First-principles data

Compound & Space group & Theory & Result \\
\hline
Mg7Pd & R-3m & DFT-r2SCAN & nearest neighbours (Mg–Pd) 2.76 Å; nearest neighbours (Mg–Mg) 2.86 Å \\
NaBi2USe6 & R3 & r2SCAN+rVV10 & nearest neighbours (U–Se) 2.75 Å; nearest neighbours (Na–Se) 2.87 Å; nearest neighbours (Bi–Se) 2.90 Å \\